Calculated properties

Q: What does HSE06 give for the MgNi2In4(10-11) surface in #166 (11.1 Å thin film) (remark: doubtful: it includes the strain energy of another functional's geometry)?
A: The E_surf is 0.86 J/m².

Q: What does HSE06 give for NpSi in #63?
A: The average DOS within approximately ±0.2 eV of the Fermi level is 1.005 states/eV per atom.

Task: estimate the HSE06 result for the (11-20) surface of Y2CuAl3 in P3m1 (6.6 Å film) (remark: doubtful: it includes the strain energy of another functional's geometry).
Answer: E_surf 1.36 J/m²

Q: What does HSE06 give for a slab model of the (110) surface of TaNbSi (film thickness ca. 9 Å, Miller indices {112} in the underlying tetragonal lattice, W substitution at the outermost Ta positions)?
A: The calculated energy band gap is 0.00 eV.